Crystal; Space group; Method; Bulk modulus [GPa]
AgHg2InTe4; I-42m; PET-OMAD-S (machine-learned potential); 41